Simulation summary

Crystal & System & Method & Result \\
\hline
precursor complex for the gas-phase CuI + SiCl$_2$ → Cu(SiCl$_2$I) insertion & spin singlet & ωB97X-D3(BJ) & ΔS(298 K, 1 bar) relative to separated reactants -147.0 J/(mol K); total Hirshfeld charge of the reactant 1 fragment -0.17 e \\
the reactant complex of the gas-phase protolysis Ta(CH3)(OH)2Cl2 + H2O → Ta(OH)3Cl2 + CH4 & singlet & ωB97X-D3(BJ) & ΔS(298 K, 1 bar) relative to separated reactants -136.5 J/(mol K); total Hirshfeld charge of the reactant 1 fragment -0.20 e \\
product complex of the gas-phase reaction Hf(CH3)2Cp2 + HOSiH2OSiH2OH → Hf(OSiH2OSiH2OH)(CH3)2Cp + CpH & singlet; path: direct proton transfer from the second OH; second reactant: a molecular model of a pair of neighbouring silanols; surface modeled: silica & ωB97X-D3(BJ) & ΔS(298 K, 1 bar) relative to separated reactants -189.1 J/(mol K); d(Hf–O) of the additional bond between the reactants 2.49 Å; Mayer bond index of the additional Hf–O bond joining the two reactants 0.25; total Hirshfeld charge of the reactant 1 fragment 0.21 e \\
reactant complex of the gas-phase abstraction Ir(EtCp)(CO)2 + CH3 → Ir(cyclo[C(CHCH3)CHCHCHCH])(CO)2 + CH4 & spin-1/2 state & ωB97X-D3(BJ) & ΔS(298 K, 1 bar) relative to separated reactants -94.8 J/(mol K); total Hirshfeld charge of the reactant 1 fragment 0.01 e; sum of atomic spin populations over the first reactant 0.02 \\
exit-channel complex of the protolysis Pt(CH$_2$CHCH$_2$)$_2$(g) + CH$_3$SH(g) → Pt(CH$_2$CHCH$_2$)(CH$_3$S)(g) + CH$_3$CHCH$_2$(g) & spin singlet & ωB97X-D3(BJ) & ΔS(298 K, 1 bar) relative to separated reactants -154.2 J/(mol K); total Hirshfeld charge of the reactant 1 fragment 0.23 e \\
product complex of Ta(N(CH$_3$)$_2$)5 + HI → Ta(N(CH$_3$)$_2$)4I + HN(CH$_3$)$_2$ (gas-phase protolysis) & spin singlet & ωB97X-D3(BJ) & ΔS(298 K, 1 bar) relative to separated reactants -173.1 J/(mol K); total Hirshfeld charge of the reactant 1 fragment 0.18 e \\
product complex of the gas-phase ligand exchange Ti(CH3)2Cp2 + AlCl3 → Ti(CH3)Cp2Cl + Al(CH3)Cl2 & spin singlet & ωB97X-D3(BJ) & ΔS(298 K, 1 bar) relative to separated reactants -167.6 J/(mol K); total Hirshfeld charge of the reactant 1 fragment 0.22 e \\
reaction intermediate of TaH(CH$_3$)$_3$Cl + BH$_3$ → TaH$_2$(CH$_3$)$_3$ + BH$_2$Cl (ligand exchange, gas phase) & in the singlet state, with the new bonds and those yet to be cleaved & ωB97X-D3(BJ) & ΔS(298 K, 1 bar) relative to separated reactants -159.1 J/(mol K); d(Ta–B) of the additional bond between the reactants 2.38 Å; Mayer bond index of the additional Ta–B bond joining the two reactants 0.39; d(Ta–H) of the additional bond between the reactants 2.18 Å; Mayer bond index of the additional Ta–H bond joining the two reactants 0.22; total Hirshfeld charge of the reactant 1 fragment 0.11 e \\
product complex (PC) for the ligand exchange Rh(CH$_2$CHCH$_2$)$_3$(g) + TiCl$_4$(g) → Rh(CH$_2$CHCH$_2$)$_2$Cl(g) + Ti(CH$_2$CHCH$_2$)Cl$_3$(g) & spin singlet & ωB97X-D3(BJ) & ΔS(298 K, 1 bar) relative to separated reactants -171.1 J/(mol K); d(Rh–Cl) of the additional bond between the reactants 2.48 Å; Mayer bond index of the additional Rh–Cl bond joining the two reactants 0.42; total Hirshfeld charge of the reactant 1 fragment 0.40 e \\
post-reactive complex in the gas-phase abstraction reaction of Ga(C$_2$H$_5$)$_3$ with NH$_2$ to give Ga(C$_2$H$_4$)(C$_2$H$_5$)$_2$ and NH$_3$ & spin-1/2 state & ωB97X-D3(BJ) & ΔS(298 K, 1 bar) relative to separated reactants -135.0 J/(mol K); d(Ga–N) of the additional bond between the reactants 2.16 Å; Mayer bond index of the additional Ga–N bond joining the two reactants 0.42; total Hirshfeld charge of the reactant 1 fragment -0.11 e; sum of atomic spin populations over the first reactant 0.98 \\
the reactant complex of the gas-phase protolysis MoO2I2 + HN(CH3)2 → MoO2(N(CH3)2)I + HI & singlet & ωB97X-D3(BJ) & ΔS(298 K, 1 bar) relative to separated reactants -176.5 J/(mol K); total Hirshfeld charge of the reactant 1 fragment -0.26 e \\
an intermediate of the gas-phase silylation IrCl3 + SiH2Cl2 → Ir(SiHCl2)Cl2 + HCl & triplet, whose only reacting bonds are the old Ir-Cl and the new Ir-Si & ωB97X-D3(BJ) & ΔS(298 K, 1 bar) relative to separated reactants -167.2 J/(mol K); d(Ir–H) of the additional bond between the reactants 1.58 Å; Mayer bond index of the additional Ir–H bond joining the two reactants 0.73; total Hirshfeld charge of the reactant 1 fragment -0.11 e; sum of atomic spin populations over the first reactant 1.96 \\